Calculated properties

At the HSE level, a silicon substitutional on hafnium complexed with an oxygen vacancy defect (Si$_{\mathrm{Hf}}$–Vac$_{\mathrm{O}}$) in ferroelectric orthorhombic hafnium oxide (charge -3, spin 1/2, on the O site with 3 Hf at a mean 2.10 Å, about C1 symmetry, nucleus: Hf with 6 O at 2.08 to 2.76 Å and 1 Si at 2.59 Å, 2.59 Å from the atom with the most spin) (remark: hardly checked against measurements for such a metal; the electron may be partly the host's own; the orbital term is left out, and may be large; the isotropic part lacks core polarization) shows an isotropic hyperfine coupling constant of ¹⁷⁷Hf of -35.0 MHz and an axial part (A∥ − A$_{iso}$)/2 of the ¹⁷⁷Hf hyperfine tensor of -5.26 MHz. According to r2SCAN on HSE06 geometries, F on O's site next to Y on Zr's site in HfZrO4 in Pc (polar orthorhombic phase, Hf and Zr in alternate (001) planes, charge -1, spin 1/2, on the O site with 1 Hf and 2 Zr at a mean 2.11 Å, about C1 symmetry, nucleus: Hf with 7 O at 2.05 to 2.25 Å, 3.24 Å from the atom with the most spin) (remark: hardly checked against measurements for such a metal; this charge is never the stable one; the isotropic part lacks core polarization) has an isotropic hyperfine coupling constant of ¹⁷⁷Hf of -12.6 MHz and an axial part (A∥ − A$_{iso}$)/2 of the ¹⁷⁷Hf hyperfine tensor of 2.27 MHz. At the HSE level, a boron substitutional on silicon complexed with a silicon antisite on the hafnium site (B$_{\mathrm{Si}}$–Si$_{\mathrm{Hf}}$) in zircon-type hafnium silicate (charge 0, spin 1/2, about C1 symmetry, nucleus: Hf with 8 O at 2.00 to 2.49 Å, 2.49 Å from the atom with the most spin) (remark: a lower, rearranged state exists; the isotropic part lacks core polarization) shows an isotropic hyperfine coupling constant of ¹⁷⁷Hf of -12.5 MHz and an axial part (A∥ − A$_{iso}$)/2 of the ¹⁷⁷Hf hyperfine tensor of -0.57 MHz.